Computed values

We ran r²SCAN on tetragonal Fe2Rh4InGa (space group P4/mmm, no. 123) and found that its energy of formation is -0.46 eV/atom.
When rhombohedral Na3PuBr6 (space group R3, no. 146) is calculated with r2SCAN+rVV10, the energy of formation is -1.83 eV/atom.
When orthorhombic Mg3GaAs3 (space group Pnma, no. 62) is calculated with r²SCAN, the energy of formation is -0.58 eV/atom.
When orthorhombic Sc3GaS (space group Pnma, no. 62) is calculated with r²SCAN, the energy of formation is -1.16 eV/atom.
When triclinic NH4HPO3F (space group P-1, no. 2) is calculated with r2SCAN+rVV10, the energy of formation is -1.44 eV/atom.
When monoclinic C2H9N2O5PTi (space group P21/c, no. 14) is calculated with r2SCAN+U+rVV10, the energy of formation is -1.19 eV/atom.
When Nb6Cr5Al (space group Immm) is calculated with r²SCAN, the energy of formation is 0.10 eV/atom.
When orthorhombic TiW (space group Pmma, no. 51) is calculated with r²SCAN, the energy of formation is 0.02 eV/atom.
When Tl2U3NpO12 (space group R-3m) is calculated with r²SCAN, the energy of formation is -2.89 eV/atom.
When monoclinic K2Na2CeO4 (space group C2/m, no. 12) is calculated with r²SCAN, the energy of formation is -2.21 eV/atom.
When monoclinic RbNpCl5 (space group C2/c, no. 15) is calculated with r2SCAN+rVV10, the energy of formation is -2.24 eV/atom.
We ran r²SCAN on LaBiRu2O7 (space group Imma) and found that its energy of formation is -1.80 eV/atom.
We ran r²SCAN on Ba8EuB6N12 (space group Pm-3m) and found that its energy of formation is -1.23 eV/atom.
We ran r²SCAN on Ca2Cu3Ga4 (space group Fmmm) and found that its energy of formation is -0.28 eV/atom.
We ran r2SCAN+U on tetragonal Ca4ZnCoSi4O14 (space group P-4, no. 81) and found that its energy of formation is -3.04 eV/atom.
When tetragonal CeAcSbO2 (space group I4mm, no. 107) is calculated with r²SCAN, the energy of formation is -2.92 eV/atom.
We ran r²SCAN on monoclinic Sc2Fe2Ge2C (space group C2/m, no. 12) and found that its energy of formation is -0.53 eV/atom.
When tetragonal Pd9Sb2Te (space group P4/mmm, no. 123) is calculated with r²SCAN, the energy of formation is -0.29 eV/atom.
When orthorhombic CaIrZnAl (space group Cmc21, no. 36) is calculated with r²SCAN, the energy of formation is -0.57 eV/atom.
We ran r²SCAN on tetragonal Mg4TaPd15 (space group P4/mmm, no. 123) and found that its energy of formation is -0.49 eV/atom.
We ran r²SCAN on hexagonal LaY2Co6 (space group P6/mmm, no. 191) and found that its energy of formation is -0.06 eV/atom.
We ran r2SCAN+U on Cs2PaNp3O12 (space group P-1) and found that its energy of formation is -3.08 eV/atom.
We ran r2SCAN+U on monoclinic AcFe2RhO6(O2) (space group P2/m, no. 10) and found that its energy of formation is -1.62 eV/atom.
When orthorhombic CsRbPd2O4 (space group Amm2, no. 38) is calculated with r²SCAN, the energy of formation is -0.95 eV/atom.
When monoclinic K2SeS2O6 (space group P21/c, no. 14) is calculated with r²SCAN, the energy of formation is -1.58 eV/atom.
We ran r²SCAN on Pb6B10O21 (space group P-1) and found that its energy of formation is -2.21 eV/atom.
We ran r2SCAN+U on triclinic Cs2TlV3F12 (space group P-1, no. 2) and found that its energy of formation is -3.10 eV/atom.
We ran r2SCAN+U+rVV10 on triclinic TlCrSn2Cl8 (space group P-1, no. 2) and found that its energy of formation is -1.22 eV/atom.
We ran r2SCAN+rVV10 on Tl2GaSnSe4 (space group C2) and found that its energy of formation is -0.50 eV/atom.
We ran r²SCAN on orthorhombic Ba3CaSn3 (space group Cmcm, no. 63) and found that its energy of formation is -0.77 eV/atom.
When tetragonal La14CSb8O7 (space group P4bm, no. 100) is calculated with r2SCAN+rVV10, the energy of formation is -2.31 eV/atom.
When monoclinic La6P3OS2 (space group C2/m, no. 12) is calculated with r2SCAN+rVV10, the energy of formation is -2.22 eV/atom.